{"compound": "KGaC2O6", "space_group": "R-3, No. 148", "method": "DFT-HSE06", "remark": "doubtful", "hole mass (harmonic mean over directions) [m_e]": 4.140}